Calculated properties

| compound | system | method | remark | log10 of the site-normalized net reaction rate in s⁻¹ at 150 °C, with competing channels neglected | log10 of the site-normalized net reaction rate in s⁻¹ at 250 °C, with competing channels neglected | log10 of the site-normalized net reaction rate in s⁻¹ at 350 °C, with competing channels neglected | log10 of the site-normalized net reaction rate in s⁻¹ at 450 °C, with competing channels neglected |
|---|---|---|---|---|---|---|---|
| methylated amorphous SiO2 (a model of SiOCH), with 2.8 Si-CH3 and 1.4 OH per nm², carrying the product of C-H* + RuO4 → C-(RuO4·H)* | reaction RuO2(OH)(μ-O)* + H2 → (RuO2(OH)(μ-O)·H2)* (with its H-H bond parted), 1.45 nm² cell, gas at 10 Pa | transition-state theory on HSE06-D3(BJ)//r2SCAN+rVV10 | not checked against measurements; a higher saddle may lie on the way; a spin crossing wasn't calculated; one patch of a glass that a learned potential made; the path was followed in a higher electronic state; the slab may have a lower form; with estimated vibrations | -13.4 | -10.4 | -8.3 | -6.8 |